Simulation summary

crystal & symmetry & system & experiment & theory & remark & result \\
\hline
KInO2 & Pna21 & (011) surface & - & DFT-r2SCAN & perhaps lowered by a distortion & surface energy 0.80 J/m² \\
Li$_4$CaZn(10$\bar{1}$0) slab & P$\bar{6}$m2, #187 & - & - & PET-MAD & - & adsorption energy of whole N2 by a learned potential, which relaxed the structures -2.19 eV \\
NaAgF$_2$ & R$\bar{3}$m, #166 & - & - & DFT-HSE06 & - & theoretical least direct gap 3.75 eV; theoretical band gap with spin-orbit coupling 3.30 eV \\
TiWO$_5$ & P4/n, #85 & - & - & DFT-r2SCAN & - & volume 13.4 Å³ per atom \\
Sr5V3O12I & P63/m & - & - & DFT-r2SCAN & - & shear modulus 29 GPa; Young's modulus 73 GPa \\
Cr3Si-type Nb$_3$Pt(100) slab & - & - & - & DFT-r2SCAN & - & work function 4.11 eV \\
YBi3O6 & Im-3m & - & - & DFT-r2SCAN & - & density 8.12 g/cm³; energy above competing phases 114 meV/atom; cohesive energy 4.64 eV/atom \\
LiCuSc2Se4 & Pm & - & - & r²SCAN+rVV10 & - & density 4.64 g/cm³; energy above competing phases 38 meV/atom; cohesive energy 4.64 eV/atom \\
BaLaPd$_4$GeSi$_3$(001) slab & P4/nmm, #129 & - & - & DFT-PBEsol & - & surface energy 0.85 J/m² \\
LiBaAl$_3$N$_4$ & P4$_2$/m, #84 & - & - & DD-r²SCANH with spin-orbit coupling & - & theoretical band gap 4.15 eV \\
TlIn2O3(OH)3 & Pmn21 & (010) surface & - & HSE06, as a correction to r²SCAN+rVV10 & about 1.0 eV more on a face of like energy & ionisation energy by HSE06 at the most stable face 6.55 eV; electron affinity by HSE06 3.80 eV \\
Co$_5$Ge$_2$Sb(112) slab & I4/mcm, #140 & slab: large & - & RPBE & - & adsorption energy of COOH by RPBE -0.53 eV; adsorption energy of HCOO by RPBE -1.01 eV; adsorption energy of COOH less that of HCOO by RPBE 0.48 eV \\
ordered Sn$_{0.1}$Ge$_{0.4}$Si$_{0.5}$ & I$\bar{4}$, #82 & - & - & DFT-r2SCAN & - & density 4.09 g/cm³; energy above competing phases 32 meV/atom; cohesive energy 4.18 eV/atom \\
boron monoselenide & C2/m, #12 & - & - & vdW-DF-cx & - & volume 16.5 Å³ per atom \\
Ca2IrGa3 & P63/mmc & - & - & DFT-r2SCAN & - & net magnetic moment 0.00 μB per atom \\
Hf$_{16}$Ta$_2$CdGa$_4$C$_{12}$Bi$_4$ & P$\bar{3}$m1, #164 & - & - & r²SCAN+rVV10 & - & volume 16.3 Å³ per atom \\
TiWPb & P4/nmm, #129 & - & - & DFT-r2SCAN & - & volume 20.9 Å³ per atom \\
Pd$_2$MnSn & Fm$\bar{3}$m, #225 & - & - & DFT-r2SCAN & - & shear modulus 36 GPa; Young's modulus 99 GPa \\
h-BN-type ZnO & P63/mmc & - & ZnO (P63mc): shear modulus 44.2 GPa, Young's modulus 123 GPa & DFT-r2SCAN & - & shear modulus 45 GPa; Young's modulus 123 GPa \\
spinel CdAl2O4 & Fd-3m & - & - & HSE06 with spin-orbit coupling where it matters, at 300 K & - & density-of-states mass of the electrons in HSE06 0.34 mₑ \\
Zn$_3$BeAl$_8$O$_{16}$ & I$\bar{4}$2d, #122 & - & - & r²SCAN, harmonic & - & lowest optical phonon at Γ (negative if imaginary) by r2SCAN 156 cm⁻¹; highest phonon at Γ without the LO shift by r2SCAN 811 cm⁻¹; lowest phonon among the waves that double the cell (negative if imaginary) by r2SCAN 104 cm⁻¹; most imaginary phonon (negative, or 0 if there is none) by r2SCAN 0 cm⁻¹; top of the phonon spectrum by r2SCAN 858 cm⁻¹; mean phonon frequency by r2SCAN 468 cm⁻¹ \\
AgZn$_2$AlTe$_4$(230) slab & Pmn2$_1$, #31 & - & - & DFT-r2SCAN & - & surface energy 0.27 J/m² \\
SnGe$_4$Si & P4$_2$/n, #86 & - & - & r²SCAN+rVV10 & - & shear modulus 42 GPa; Young's modulus 104 GPa \\
Tl$_3$HgRu$_4$O$_{14}$ & R$\bar{3}$m, #166 & - & - & DFT-r2SCAN & - & energy to give off O2 1.47 eV per molecule; mass that the first step gives off as O2 1.2 % \\